First-principles data

## Cs3RbI4 (space group Cmmm)
LDA results
remark: doubtful: it includes the strain energy of another functional's geometry
ΔHf: -1.84 eV per atom

## Al2InBP4 (space group Amm2)
HSE06 results
remark: doubtful: it includes the strain energy of another functional's geometry
ΔHf: -0.30 eV per atom